{"compound": "Si2H6 adsorbed on Si-terminated NbSi2(10-12) precovered with 16.9 Nb per nm²", "system": "1.53 nm² cell", "method": "rev-vdW-DF2", "remark": "this method missed its lab check on clean surfaces; the surface itself rearranges; the layer rearranges into a lower form than its reference; an adsorbed state may be short-lived; it may split as it lands; the layer has a lower arrangement that the search missed; the layer is metastable", "ΔE_ads (negative for stable adsorption) [eV]": -2.80}
{"compound": "Hf(NMe2)4 adsorbed on GaN(10-10), with one NH2 on each top Ga and one H on each top N", "system": "coverage 1.01 per nm², intact", "method": "ωB97M-V//r²SCAN+rVV10", "remark": "not checked against measurements", "binding energy to the surface (negative if bound) [eV]": -1.26}
{"compound": "SiH3N(CH3)2 adsorbed on Ni-terminated δ-Ni2Si(100) (axes b < a < c) precovered with 22.9 Ni per nm²", "system": "1.05 nm² cell", "method": "RPBE//rev-vdW-DF2", "remark": "the same calculation in rev-vdW-DF2 missed its lab check on clean surfaces; a pose with a barely broken bond is lower; an adsorbed state may be short-lived; it may split as it lands", "ΔE_ads (negative for stable adsorption) [eV]": -0.86}
{"compound": "Si3H8 on CH3-precovered (4.8 nm⁻²) Si-terminated tetragonal WSi2(112)", "system": "in-plane cell area 1.24 nm²", "method": "rev-vdW-DF2", "remark": "this method missed its lab check on clean surfaces", "ΔE_ads (negative for stable adsorption) [eV]": -0.37, "ΔΔE_ads vs. clean surface (positive = weaker binding) [eV]": 0.17}
{"compound": "SiHMe3 adsorbed on Si(111), with one CH3 on each top Si atom", "system": "adsorbed without dissociation, 0.87/nm²", "method": "r²SCAN+rVV10", "remark": "not checked against measurements", "binding energy to the surface (negative if bound) [eV]": -0.27}
{"compound": "SiH2Cl2/hydroxylated m-ZrO2(001), bridging OH density 7.5 nm⁻²", "system": "adsorbed without dissociation, 0.93/nm²", "method": "ωB97M-V//r²SCAN+rVV10", "remark": "not checked against measurements; partly dissociated, with a bond stretched by over 18%", "binding energy to the surface (negative if bound) [eV]": -2.06}
{"compound": "atomic F adsorbed on Al/Ru-terminated RuAl(110)", "method": "rev-vdW-DF2", "remark": "this method missed its lab check", "ΔE_ads (negative for stable adsorption) [eV]": -4.77, "formation energy w.r.t. HF(g) + H2(g) [eV]": -0.88}
{"compound": "Co(Me-amd)2 adsorbed on Co/Si-terminated CoSi(100) precovered with 14.1 Si per nm²", "system": "1.56 nm² cell, Me-amd: N,N'-dimethylacetamidinate", "method": "r²SCAN+rVV10//rev-vdW-DF2", "remark": "the same calculation in rev-vdW-DF2 missed its lab check on clean surfaces; the surface itself rearranges; the slab's lower magnetic state isn't used; may be bound too weakly, as this method favours another spin", "ΔE_ads (negative for stable adsorption) [eV]": -3.83}
{"compound": "atomic Br adsorbed on Si-terminated Mo3Si(110) precovered with 11.8 O per nm²", "system": "1.35 nm² cell", "method": "r²SCAN+rVV10//rev-vdW-DF2", "remark": "the same calculation in rev-vdW-DF2 missed its lab check on clean surfaces; the surface itself rearranges; the layer has a lower arrangement that the search missed", "ΔE_ads (negative for stable adsorption) [eV]": -3.00}
{"compound": "Ru(CH3)Cp(CO)2 adsorbed on Ru(0001) precovered with 6.3 CH3 per nm²", "system": "1.59 nm² cell", "method": "r²SCAN+rVV10//rev-vdW-DF2", "remark": "the same calculation in rev-vdW-DF2 missed its lab check on clean surfaces; the layer rearranges into a higher form than its reference, and a lower one may exist; the search may have missed a lower arrangement of the layer", "ΔE_ads (negative for stable adsorption) [eV]": -1.62}
{"compound": "RuCp2 adsorbed on InP(100)-(2×2), ending in P dimers with one H each", "system": "coverage 0.72 per nm², intact", "method": "rev-vdW-DF2//r²SCAN+rVV10", "remark": "not checked against measurements", "binding energy to the surface (negative if bound) [eV]": -0.59}
{"compound": "Al(CH3)Cl2 adsorbed on Al/Cu-terminated θ-CuAl2(101)", "method": "RPBE//rev-vdW-DF2", "remark": "the same calculation in rev-vdW-DF2 missed its lab check", "ΔE_ads (negative for stable adsorption) [eV]": -0.57, "E_form using solid Al and CH4, HCl and H2 gases as references [eV]": -1.99}
{"compound": "XeF2/β-Ga2O3(010) adsorption system, bare surface", "system": "adsorbed without dissociation, 0.73/nm²", "method": "r²SCAN+rVV10", "remark": "not checked against measurements; the surface is metastable, as it has a lower form; at best metastable, as a reacted form is lower in r2SCAN+rVV10", "binding energy to the surface (negative if bound) [eV]": -1.18}
{"compound": "Zr(NEtMe)4 adsorbed on fluorinated rutile SnO2(110), with 4.7 terminal F and 4.7 bridging F per nm²", "system": "adsorbed without dissociation, 0.58/nm²", "method": "RPBE-D3//r²SCAN+rVV10", "remark": "not checked against measurements; a lower structure may have been missed; depends on the slab's thickness; at best metastable, as a reacted form is lower in r2SCAN+rVV10", "binding energy to the surface (negative if bound) [eV]": -3.23}
{"compound": "SiHCl3 over fluorinated c-Y2O3(111) (bixbyite, 3.1 F_br per nm²)", "system": "adsorbed without dissociation, 0.52/nm²", "method": "RPBE-D3//r²SCAN+rVV10", "remark": "not checked against measurements; at best metastable, as a reacted form is lower in r2SCAN+rVV10", "binding energy to the surface (negative if bound) [eV]": -1.25}
{"compound": "HCOOH adsorbed on the Mo(110) surface precovered with 2.7 × 10^14 CH2CHCH2/cm²", "system": "in-plane cell area 1.12 nm²", "method": "RPBE//rev-vdW-DF2", "remark": "the same calculation in rev-vdW-DF2 missed its lab check on clean surfaces", "ΔE_ads (negative for stable adsorption) [eV]": -0.34, "ΔΔE_ads vs. clean surface (positive = weaker binding) [eV]": 0.34}
{"compound": "Ta(NtBu)(NEt2)3 adsorbed on a free monolayer of WS2", "system": "adsorbed without dissociation, 0.72/nm²", "method": "HSE06-D3//r²SCAN+rVV10", "remark": "not checked against measurements", "binding energy to the surface (negative if bound) [eV]": -1.52}
{"compound": "O2 adsorbed on amorphous Si3N4 with 4.3 F and 4.3 NH per nm²", "system": "adsorbed without dissociation, 0.86/nm²", "method": "RPBE-D3//r²SCAN+rVV10", "remark": "not checked against measurements; one small patch, and a learned potential made the glass; the surface is metastable, as it has a lower form; at best metastable, as a reacted form is lower in r2SCAN+rVV10", "binding energy to the surface (negative if bound) [eV]": -0.16}
{"compound": "ScCl3 on Al/Sc-terminated Al3Sc(111) with 5.2 preadsorbed C2H5 per nm²", "system": "in-plane cell area 1.16 nm²", "method": "rev-vdW-DF2", "remark": "this method missed its lab check on clean surfaces", "ΔE_ads (negative for stable adsorption) [eV]": -1.23}
{"compound": "acetylacetone (enol) adsorbed on Ge(110), with one H on each top Ge atom", "system": "adsorbed without dissociation, 0.74/nm²", "method": "HSE06-D3//r²SCAN+rVV10", "remark": "not checked against measurements", "binding energy to the surface (negative if bound) [eV]": -0.46}
{"compound": "MoH2Cp2 adsorbed on Si-terminated tetragonal MoSi2(112) precovered with 3.0 (Cp) per nm²", "system": "in-plane cell area 1.65 nm²", "method": "optB88-vdW//rev-vdW-DF2", "remark": "the same calculation in rev-vdW-DF2 missed its lab check on clean surfaces; the search may have missed a lower arrangement of the layer", "ΔE_ads (negative for stable adsorption) [eV]": -1.17}
{"compound": "SiH3(NMe2) adsorbed on bare TiC(100)", "system": "coverage 0.82 per nm², intact", "method": "rev-vdW-DF2", "remark": "the same calculation in r2SCAN+rVV10 missed its lab check; at best metastable, as a reacted form is lower in r2SCAN+rVV10", "binding energy to the surface (negative if bound) [eV]": -1.50}
{"compound": "W(CO)6/hydroxylated m-HfO2(001), bridging OH density 7.6 nm⁻²", "system": "adsorbed without dissociation, 0.95/nm²", "method": "HSE06-D3//r²SCAN+rVV10", "remark": "not checked against measurements", "binding energy to the surface (negative if bound) [eV]": -0.87}
{"compound": "Si(OEt)4 adsorbed on hydroxylated wurtzite ZnO(0001), with 5.6 bridging OH per nm²", "system": "coverage 0.92 per nm², intact", "method": "r²SCAN+rVV10", "remark": "not checked against measurements; the slab has an unscreened polarization field; a bond of the surface opens", "binding energy to the surface (negative if bound) [eV]": -2.20}
{"compound": "CF4 on an isolated monolayer of WSe2", "system": "adsorbed without dissociation, 0.66/nm²", "method": "ωB97M-V//r²SCAN+rVV10", "remark": "not checked against measurements", "binding energy to the surface (negative if bound) [eV]": -0.19}
{"compound": "MeOH adsorbed on bare α-Al2O3(1-102)", "system": "coverage 0.82 per nm², intact", "method": "r²SCAN+rVV10", "binding energy to the surface (negative if bound) [eV]": -1.80}
{"compound": "NO adsorbed on Si-terminated NiSi2(111) precovered with 15.6 Si per nm²", "system": "1.15 nm² cell", "method": "RPBE//rev-vdW-DF2", "remark": "the same calculation in rev-vdW-DF2 missed its lab check on clean surfaces; the surface itself rearranges", "ΔE_ads (negative for stable adsorption) [eV]": -0.82, "ΔΔE_ads vs. clean surface (positive = weaker binding) [eV]": 0.13}
{"compound": "PF3 adsorbed on Si-terminated IrSi(011) (axes b < a < c) precovered with 16.5 Si per nm²", "system": "in-plane cell area 1.57 nm²", "method": "rev-vdW-DF2", "remark": "this method missed its lab check on clean surfaces", "ΔE_ads (negative for stable adsorption) [eV]": -0.31}
{"compound": "ZnEt2 adsorbed on AlN(0001), with three F for every four top Al atoms", "system": "coverage 1.00 per nm², intact", "method": "rev-vdW-DF2//r²SCAN+rVV10", "remark": "not checked against measurements; the slab has an unscreened polarization field; at best metastable, as a reacted form is lower in r2SCAN+rVV10; a bond of the surface opens", "binding energy to the surface (negative if bound) [eV]": -1.80}
{"compound": "Rh(acac)3* on Al/Rh-terminated RhAl(110)", "system": "acac: acetylacetonate", "method": "r²SCAN+rVV10//rev-vdW-DF2", "remark": "the same calculation in rev-vdW-DF2 missed its lab check", "ΔE_ads (negative for stable adsorption) [eV]": -2.05}
{"compound": "Ir(C2H4)2(acac) adsorbed on Ir(111) precovered with 15.5 Zn per nm²", "system": "1.61 nm² cell, acac: acetylacetonate", "method": "RPBE//rev-vdW-DF2", "remark": "the same calculation in rev-vdW-DF2 missed its lab check on clean surfaces", "ΔE_ads (negative for stable adsorption) [eV]": 0.45}
{"compound": "SiCl4 adsorbed on Si-terminated PtSi(011) (axes b < a < c) precovered with 3.8 CH2CHCH2 per nm²", "system": "in-plane cell area 1.58 nm²", "method": "rev-vdW-DF2", "remark": "this method missed its lab check on clean surfaces", "ΔE_ads (negative for stable adsorption) [eV]": -0.49, "ΔΔE_ads vs. clean surface (positive = weaker binding) [eV]": -0.10}